LC-ωPBE-D3(BJ)/SMD//B3LYP-D4 run on attack of H3PO4(aq) that breaks the Si–N bond of Si(NH2)3-N(SiH3)2 (a cluster representing silicon nitride), plus 3 explicit H2O, etchant conc. 1 M, proceeding associatively (remark: this method missed its lab check) finished: relative free energy of the product complex (PC) at 25 °C, with the sum of the isolated reactants set to zero = -105.1 kJ mol⁻¹
r²SCAN+rVV10 run on 1,3-dimethylimidazol-2-ylidene adsorbed on bare Mo(110), molecular adsorbate, areal density 0.89 nm⁻² finished: d_min(C_ads-Mo_surf) = 2.12 Å, d_min(N_ads-Mo_surf) = 2.11 Å, largest change in C-C bond length on adsorption = 0.101 Å, largest C-N bond length change upon adsorption = 0.099 Å
HSE06 on r²SCAN geometries run on a-InGaZnO (In:Ga:Zn = 2:2:1), Zn atom (bonded to 5 O; 3.73 Å from the defect) at interstitial H (charge -1; as H on metal; nearest metals Ga at 1.7 Å, Zn at 1.7 Å, In at 3.0 Å, Ga at 3.0 Å and In at 3.2 Å) (remark: such values missed their lab check; a learned potential made the glass; usually not the lowest form at this charge; includes a lasting rearrangement of the glass) finished: ⁶⁷Zn quadrupole coupling constant (C_Q) = 30.5 MHz
ωB97M-V//ωB97X-D3(BJ) run on gaseous ReO2Br, name: bromodioxorhenium finished: Re 5d AO contribution to the ionized MO (vertical ionization) = 66 %, Re 6s AO contribution to the ionized MO (vertical ionization) = 24 %, O 2p AO contribution to the ionized MO (vertical ionization) = 9 %, r.m.s. radius of the orbital that loses an electron on vertical ionisation = 1.3 Å
RPBE run on W solute at the hcp Ru Σ7 (0001) twist grain boundary, solute concentration at the boundary of 1 atom/1.33 nm² (remark: the same calculation in r2SCAN missed its lab check) finished: impurity segregation energy from substitutional solution in bulk ruthenium, energetically most favourable site (negative if bound) = -0.15 eV
rev-vdW-DF2 with HSE06 band edges run on alpha-Si3N4 (P31c), interstitial Ar, with the pure elements as reservoirs (remark: a lower state may be missing; not checked against measurements) finished: E_form (EF at midgap) = 2.63 eV, preferred defect charge q with the electron chemical potential at mid-gap = 0.00 e
binary-encounter-Bethe (BEB) theory on Hartree-Fock orbitals with an ωB97M-V threshold run on gaseous GeF4(thf), name: tetrafluoro(tetrahydrofuran)germanium (remark: not checked against measurements) finished: rate coefficient for ionization by electron impact (Maxwell–Boltzmann distribution, k_BT_e = 2 eV) = 7.5e-17 m³/s, rate coefficient for ionization by electron impact (Maxwell–Boltzmann distribution, k_BT_e = 3 eV) = 9.8e-16 m³/s, rate coefficient for ionization by electron impact (Maxwell–Boltzmann distribution, k_BT_e = 5 eV) = 9.8e-15 m³/s, rate coefficient for ionization by electron impact (Maxwell–Boltzmann distribution, k_BT_e = 10 eV) = 7.3e-14 m³/s
transition-state theory on ωB97M-V//r²SCAN+rVV10 run on amorphous SiO2 with 4.1×10¹⁴ OH/cm², reaction O-H* + Ru(EtCp)2 → O-Ru(EtCp)* + EtCpH (Ru(EtCp)2 = bis(ethylcyclopentadienyl)ruthenium) at a full inhibitor layer of butyl(dimethylamino)dimethylsilane (bound by SiMe2(nBu)(NMe2) + H* → SiC6H15* + C2H7N; 2.1 per nm²), less one molecule per cell,, 1.45 nm² supercell, gas pressure 10 Pa (remark: not checked against measurements; an unconfirmed saddle; one patch of a glass that a learned potential made; the slab has a lower form; with estimated vibrations) finished: Arrhenius activation energy of the surface reaction starting from the adsorbed state at 250 °C = 2.31 eV, base-10 logarithm of the unimolecular rate constant from the adsorbed state in s⁻¹ at 250 °C = -10.3, log10 of the backward rate constant (s⁻¹) at 250 °C = 7.3, log10 of the reaction probability per impingement at T = 250 °C = -20.7